DFT results

r²SCAN+D3(BJ) gives the P<sub>N</sub> defect (site 4 of 4) in ordered Ta<sub>0.875</sub>Nb<sub>0.125</sub>N [No. 5] (substitution level 1/24) a substitution energy of 3.16 eV.

DFT-HSE06 gives a Mg<sub>2</sub>PtSn(11-20) slab [No. 194] (thickness t = 11.5 Å) (remark: doubtful) a density of states within about 0.2 eV of the Fermi level of 0.198 states/eV per atom.

DFT-PBEsol gives the neutral Vac<sub>Ga</sub> defect in Ti<sub>5</sub>GaSb<sub>2</sub> [No. 140] (32-atom supercell) a density of states within about 0.4 eV of the Fermi level of 1.040 states/eV per atom.

DFT-HSE06 gives a KO<sub>3</sub>I(0 1 0) slab [No. 11] (thickness t = 9.6 Å) a calculated band gap of 4.58 eV. In the lab, bulk KO3I (P1) shows an optical gap of 4.02 eV (single crystal, 298 K, optical absorption edge).

HISS predicts that a neutral Y vacancy in Mg2Y2Cu [C2/c] (30-atom cell) has a density of states within about 0.4 eV of the Fermi level of 0.607 states/eV per atom.

r²SCAN+rVV10+SOC predicts that the Mg<sub>In</sub> defect (next to 9 In) in CoIn<sub>8</sub> [No. 157] (substitution level 1/24) has a substitution energy of 0.11 eV.

DFT-r2SCAN gives the neutral Vac<sub>In</sub> defect in Sc<sub>6</sub>ZnIn [No. 123] (32-atom supercell) a density of states within about 0.4 eV of the Fermi level of 1.405 states/eV per atom.

DFT-PBEsol predicts that V<sub>2</sub>CS [No. 166] has a volume of 11.1 Å³ per atom.

DFT-r2SCAN predicts that Sn substituting for Bi in LaCu2BiO2Te2 [P4mm] (1 in 4) has a substitution energy of -0.38 eV.

DFT-r2SCAN gives manganese monoboride (MnB) [No. 141] a density of states within about 0.4 eV of the Fermi level of 0.367 states/eV per atom, a spin polarisation near the Fermi level of 10.35 % and a largest spin moment on one atom of 2.264 μB.

DFT-PBEsol predicts that Zr<sub>4</sub>PdPt<sub>3</sub>Ge<sub>4</sub> [No. 6] has a formation energy of -1.05 eV per atom.

TM gives a (100) film of Sc<sub>6</sub>CN<sub>2</sub> (≈14-Å-thick layer with the outermost Sc substituted by Ga, indices in the ordered crystal's lattice basis) a density of states within about 0.2 eV of the Fermi level of 0.409 states/eV per atom.

DFT (LDA) gives a (100) film of ScHfIr2 (about 9 Å thick ({110} on the underlying cubic axes), with Pt for the outermost Ir) a work function of 4.19 eV.

WC predicts that the Ge<sub>Cu</sub> defect in Cu<sub>2</sub>Al<sub>3</sub> [No. 164] (substitution level 1/12) has a density of states within about 0.4 eV of the Fermi level of 0.279 states/eV per atom.

PET-OMat-S (machine-learned potential) gives K substituting for Sr in SrPd6Sb4 [P-6m2] (1 in 6) a substitution energy of 1.50 eV.

HISS+SOC gives a MgAuP(11-20) slab [No. 156] (thickness t = 4.1 Å) (remark: doubtful: this k-mesh is coarse for a metal) an electron affinity of 3.96 eV.